Calculations on Si in place of Al paired with C in place of N at the 180° domain wall on (11-20) in wurtzite AlN (the armchair inversion boundary, charge 0, defect at (0.333, 0.667, 0) and (0.333, 0.667, -0.5) of the non-polar parent's cell, one defect per 107 Å² of wall, wall moving held flat) with r2SCAN+rVV10 (remark: not checked against measurements) yield an E_a for the wall step through the defect, easier direction of 1.360 eV, an energy barrier for the domain wall to step through the defect in the harder direction of 2.085 eV, an overall migration barrier of the domain wall past the defect in the easier direction of 2.083 eV, an overall DW propagation barrier across the defect site (harder direction) of 2.840 eV and a total barrier to moving the same area of domain wall with no defect present of 2.042 eV.

With r2SCAN+rVV10, we obtain for EtOH adsorbed on zinc-blende ZnS(110), with one H2S for each top Zn, a third of them split into SH and H (coverage 0.82 per nm², intact) (remark: not checked against measurements) an adsorption energy (negative if bound) of -0.58 eV.

Calculations on titanium-site chromium (CrTi) in anatase TiO2 (charge +1, spin 1/2, about Cs symmetry, nucleus: O with 1 Cr at 1.63 Å and 2 Ti at 2.24 to 2.35 Å, 1.63 Å from the atom with the most spin) with r2SCAN on HSE06 geometries (remark: in a test radical the isotropic part was over 25% off the all-electron value) yield an a_iso(¹⁷O) of 15.7 MHz and a ¹⁷O dipolar hyperfine coupling T (A∥ = a_iso + 2T) of 8.28 MHz.

With r2SCAN ΔSCF on HSE06 geometries, we obtain for a Zn atom (bonded to 3 O at 1.97 to 2.15 Å and 1 Ga at 2.48 Å; 1.6 Å from the defect's centre; 1.3 Å into the amorphous In3GaZn2O8 from the interface) at an O vacancy (charge 0; 0.5 Å into the amorphous In3GaZn2O8 from the interface) in a stack of a-HfO2/a-In3GaZn2O8 stack (remark: atoms' shifts narrowly missed their lab check; one small model of the interface) a Zn 2p chemical shift relative to the same atom in the absence of the defect of 0.27 eV.

With PBEsol on HSE06 geometries, we obtain for Ti on Hf's site next to interstitial H in HfO2 (Pca21) (charge 0, spin 1/2, about C1 symmetry) (remark: the electron may be partly the host's own) a combined contribution of all hydrogen atoms to the net spin magnetisation of 0.01 electrons, a combined contribution of all hafnium atoms to the net spin magnetisation of 0.04 electrons, a combined contribution of all oxygen atoms to the net spin magnetisation of 0.10 electrons and a combined contribution of all titanium atoms to the net spin magnetisation of 0.85 electrons.

With DFT (r2SCAN), we obtain for an In atom (bonded to 6 O at 2.06 to 2.29 Å) in In-Ga-O in the amorphous phase (In:Ga at. ratio 1:1) (defect-free, quenched sample 7) (remark: such values missed their lab check, which had only other elements; a learned potential made the glass) a ¹¹⁵In quadrupolar coupling constant C_Q of 72 MHz and an electric field gradient asymmetry parameter of 0.58.

With PBE0-D3(BJ)//ωB97X-D3(BJ), we obtain for the gas-phase bond fission of MoF5(NiPr2) yielding MoF4(NiPr2) + F (remark: not checked against measurements) a bond cleavage energy at 0 K of 3.22 eV.

With HSE06 ΔSCF on r2SCAN+rVV10 geometries, we obtain for an O atom (in C4H13AlNO; bonded to H and Al; accepting an H bond from O) of the adsorbed product of the step O-AlH2(NEtMe2)* + H2O → O-AlH(OH)(NEtMe2)* + H2 (earlier: AlH3(NEtMe2) binds at O-H and loses H as H2) on surface-hydroxylated (0001) α-Al2O3 (areal density of bridging OH = 15.3 nm⁻²) (coverage 0.73 per nm²) (remark: not checked against measurements; the product may have lower forms) an E_B(O 1s) − E_B(O 1s of O bonded to 2 H in gas-phase H2O) of -5.13 eV.

Calculations on hafnium-site silver (AgHf) in HfZrO4 (Pc) (polar orthorhombic phase, Hf and Zr in alternate (001) planes, charge -2, spin 1/2, about C1 symmetry, nucleus: Ag with 5 O at 2.10 to 2.43 Å, part of the defect and with the most spin) with hybrid DFT (HSE06) (remark: transition-metal guests' couplings missed their lab check; the orbital term is left out, and may be large) yield a weakest principal component of the silver-107 hyperfine interaction of 77.6 MHz, a ¹⁰⁷Ag A-tensor principal component (second largest in magnitude) of 82.5 MHz, a largest-magnitude principal value of the ¹⁰⁷Ag hyperfine tensor of 187 MHz and a core-polarisation contribution to A_iso(Ag-107) of 21.4 MHz.

With transition-state theory on rev-vdW-DF2//r2SCAN+rVV10, we obtain for the etch step (*Ge)2(*GeH)GeF + H2O(g) → (*Ge)2GeF(OH) + *GeH2 (H2O breaking the Ge-Ge dimer bond) on (2×1) Ge(100) with one hydrogen atom chemisorbed on each atom of the surface dimers (1.28 nm² cell) (remark: r2SCAN+rVV10 missed its lab check on barriers) a log10 of the elementary-step rate constant in s⁻¹ from the adsorbed state at T = 25 °C of -5.8, a log10 of the elementary-step rate constant in s⁻¹ from the adsorbed state at T = 250 °C of 1.4 and a log10 of the elementary-step rate constant in s⁻¹ from the adsorbed state at T = 600 °C of 5.3.

With r2SCAN ΔSCF, we obtain for silicon-site germanium paired with interstitial lithium (Ge_Si–Li_i) in quartz (SiO2) (P3_221) (charge -1, atom: Ge with 3 O at 1.86 to 1.94 Å, part of the defect) (remark: such values missed their lab check) a Ge 2p BE shift referenced to the germanium-on-silicon defect with charge 0 of -3.08 eV, an initial-state component of the Ge 2p XPS chemical shift, referenced to germanium substituting for silicon in the 0 charge state of -2.86 eV and a final-state component of the Ge 2p CLS (vs. Ge_Si with q = 0) of -0.22 eV.

With RPBE on rescaled r2SCAN geometries, we obtain for an unsupported 1.12-nm-thick nanosheet with (111) faces, made of cubic RuAl (Pm-3m) (13 atomic layers, both faces Al-terminated, with 6.5 F atoms/nm² adsorbed in an ordered layer on the top face, 300 K, current along [10-1]) (remark: not checked against measurements) a ballistic conductance per unit width at E − E_F = -0.2 eV of 12.1 G₀/nm, a ballistic conductance per unit width at E − E_F = -0.1 eV of 11.5 G₀/nm, a ballistic conductance per unit width at E − E_F = +0.1 eV of 9.35 G₀/nm and a ballistic conductance per unit width at E − E_F = +0.2 eV of 8.14 G₀/nm.